| Compound | System | Theory | Remark | Gibbs energy rise at 25 °C (between the two points that set ωB97M-V's barrier) [kJ/mol] |
|---|---|---|---|---|
| the aqueous cleavage of the Si-Ge bond of Si(GeH3)2F-GeH3 (a cluster model of SiGe) by HF2⁻ | 3 further explicit waters, etchant at 1 mol/L, associative path | B3LYP-D4/C-PCM | this method missed its lab check; rough, as its top isn't a saddle; ωB97M-V's barriers for Ge and SiGe are far above those from measured etch rates | 84.9 |
| the aqueous cleavage of the Si-N bond of Si(NH2)2F-NHSiH3 (a cluster model of silicon nitride) by water | 4 further explicit waters, in pure water, associative path | B3LYP-D4/C-PCM | this method missed its lab check; ωB97M-V's Si-N barriers are far below those from measured etch rates | 58.1 |
| aqueous cleavage of the Ge-S bond of Ge(OH)3-SGeH3 (a cluster model of sulfur-passivated germanium) by OH⁻ | microsolvated by 3 extra waters, 1 mol/L etchant, associative route | B3LYP-D4/C-PCM | this method missed its lab check | 48.0 |
| cleavage of the Si–Si bond in the Si cluster model Si(SiH$_{3}$)$_{2}$(OH)-SiH$_{3}$ by aqueous HF$_{2}$⁻ | microsolvated by 4 extra waters, 1 mol/L etchant, associative route | B3LYP-D4/C-PCM | this method missed its lab check | 80.4 |
| the aqueous cleavage of the Al-O bond of [Al(OH)3-OSi(OH)3]⁻ (a cluster model of a silicate of Al) by acid hydrolysis with H3O⁺ | 3 further explicit waters, etchant at 1 mol/L, hydrolysis | B3LYP-D4/C-PCM | this method missed its lab check; the metal has fewer neighbors than in many solids, so may react far more easily than its film; the metal may hold too few waters; ωB97M-V's barriers on metals are below measured ones; forms with a further bridge, which can be much lower, were left out | 54.1 |
| aqueous-phase oxidation of SiH$_{2}$(OH)-SiH$_{3}$ (a model cluster for silicon) by HO$_{2}$⁻ at the Si-Si bond | with 3 extra water molecules treated explicitly, 1 mol L⁻¹ etchant, oxidation via a multistep mechanism | B3LYP-D4/C-PCM | this method missed its lab check | 35.6 |
| bond-breaking attack by aqueous F⁻, with NH$_{4}$⁺ present, on the Si–C bond of the low-k SiOCH model cluster Si(OH)$_{3}$–CH$_{3}$ | associative route in 1 M pre-associated etchant with 3 extra explicit solvent waters | B3LYP-D4/C-PCM | this method missed its lab check | 189.1 |
| scission by HF(aq) with CH3COOH(aq) of the Si–N bond in the SiF$_{3}$-NHSiH$_{3}$ cluster model of SiN_x | associative route in 1 M pre-associated etchant with 3 extra explicit solvent waters | B3LYP-D4/C-PCM | this method missed its lab check; ωB97M-V's Si-N barriers are far below those from measured etch rates | 43.6 |
| cleavage of the Si–N bond of the silicon nitride cluster model Si(NHSiH$_{3}$)$_{2}$(NH$_{2}$)-NH$_{2}$ by HF in aqueous solution | microsolvated by 3 extra waters, 1 mol/L etchant, associative route | B3LYP-D4/C-PCM | this method missed its lab check; ωB97M-V's Si-N barriers are far below those from measured etch rates | 15.2 |
| aqueous-phase scission of the germanium–tin bond in Ge(OH)$_{3}$-SnH$_{3}$ (a molecular model for GeSn) by HF | microsolvated by 3 extra waters, 1 mol/L etchant, associative route | B3LYP-D4/C-PCM | this method missed its lab check | 143.4 |
| aqueous cleavage of the In-N bond of [In(OH)3-NH2]⁻ (a cluster model of InN in an alkali) by H2O2 (keeping its O-O bond) | extra explicit waters: 3, etchant: 1 M, path: new group binds to the metal first | B3LYP-D4/C-PCM | this method missed its lab check; the metal has fewer neighbors than in many solids, so may react far more easily than its film; the metal may hold too few waters; ωB97M-V's barriers on metals are below measured ones | 34.8 |
| HCl-induced Al–O bond scission in Al(OH)$_{2}$(H$_{2}$O)-OSi(OH)$_{3}$ (a cluster representing aluminum silicate) in water | 3 more waters included explicitly, 1 mol dm⁻³ etchant with its components already associated, metal first takes up the new ligand | B3LYP-D4/C-PCM | this method missed its lab check; the metal has fewer neighbors than in many solids, so may react far more easily than its film; the metal may hold too few waters; ωB97M-V's barriers on metals are below measured ones; forms with a further bridge, which can be much lower, were left out | 55.0 |
| Si-N bond breaking in silicon nitride (modeled by the cluster Si(OH)$_{3}$-N(SiH$_{3}$)$_{2}$) by an aqueous etchant of HF plus HCl | associative route in 1 M pre-associated etchant with 3 extra explicit solvent waters | B3LYP-D4/C-PCM | this method missed its lab check; ωB97M-V's Si-N barriers are far below those from measured etch rates | 55.4 |
| cleavage of the Si–N bond of the silicon nitride cluster model Si(NH$_{2}$)F$_{2}$-NHSiH$_{3}$ by HF in aqueous solution | microsolvated by 3 extra waters, 1 mol/L etchant, associative route | B3LYP-D4/C-PCM | this method missed its lab check; ωB97M-V's Si-N barriers are far below those from measured etch rates | 42.1 |
| aqueous reaction of [In(OH)$_{3}$-NH$_{2}$]⁻, a cluster representing InN in basic solution, with HF$_{2}$⁻ to cleave the In-N bond | extra explicit waters: 3, etchant: 1 M, path: new group binds to the metal first | B3LYP-D4/C-PCM | this method missed its lab check; continuum solvation is poor at so high a charge; the metal has fewer neighbors than in many solids, so may react far more easily than its film; the metal may hold too few waters; ωB97M-V's barriers on metals are below measured ones | 32.8 |
| the aqueous cleavage of the Ge-N bond of Ge(OH)3-NHGe(OH)3 (a cluster model of the oxidised surface of a nitride of Ge) by OH⁻ | 3 further explicit waters, etchant at 1 mol/L, associative path | B3LYP-D4/C-PCM | this method missed its lab check | 19.1 |